With LAK with a full core hole on r²SCAN geometries, we obtain for an O atom (of a hydroxyl; neighbours Ga at 1.87 Å (which has 4 O), Ga at 2.06 Å (5 O); H at 0.972 Å; 0.97 Å from the defect) at interstitial H (charge +1; as a hydroxyl; nearest metals Ga at 2.4 Å, Ga at 2.4 Å, Ga at 2.9 Å, Ga at 3.1 Å and Ga at 3.7 Å) in amorphous gallium-zinc oxide (1:1 Ga:Zn) (broadening = 1 eV, energy calibrated to expt. ZnO peak) (remark: such values missed their lab check; a learned potential made the glass) a rising-edge energy at 0.25 Mb in the O K-edge absorption spectrum of 533.83 eV, an O K-edge absorption centroid position in the 528–548 eV window of 539.28 eV, an O K-edge XANES peak energy (peak 1 of 2) of 536.6 eV and an O K-edge XAS peak position (peak 2 of 2) of 542.3 eV. With PBEsol, we obtain for rock salt AlN with In on 8.33% of the cation sites and La on 8.33% of the cation sites (stress-free, one quasi-random Al40In4La4N48 cell) (remark: the same calculation in r2SCAN+rVV10 missed its lab check) a total energy difference with respect to the wurtzite phase of 405.3 meV per formula unit.